Calculated properties

Q: What does TASK give for N interstitial near the amorphous Al2O3/amorphous InGaZnO4 interface (1.1 Å into the amorphous InGaZnO4 from interface 1, bonded to 1 Ga + 2 O at charge +3, bonded to 1 Al + 1 Ga + 1 O + 1 Zn at charge -1) (remark: one site in one model; the glass itself may hold the carrier; not converged with the cell's size; the same calculation in HSE06 missed its lab check)?
A: The transition level above valence band of amorphous InGaZnO4 (+3/+1) is 0.85 eV.

Task: estimate the HISS result for an O vacancy near the interface of amorphous SiO2 on amorphous InGaZnO4 (0.8 Å into the amorphous InGaZnO4 from interface 1) (remark: one site in one model; one charge is only metastable; the glass itself may hold the carrier; includes a wider rearrangement of the stack; an unsure charge correction; a lower structure may be missing; the same calculation in HSE06 missed its lab check).
Answer: transition level above valence band of amorphous InGaZnO4 (+2/0) 3.92 eV

Q: What does HISS give for Zn_Hf point defect close to the interface of amorphous HfO2 on amorphous InGaZnO4 (within a-HfO2, 5.5 Å beyond interface 2, first shell of 7 O) (remark: one site in one model; a metastable level in HSE06; involves a charge at which the stack's own anions bond to each other; the same calculation in HSE06 missed its lab check)?
A: The transition level above valence band of amorphous InGaZnO4 (0/-1) is 2.91 eV.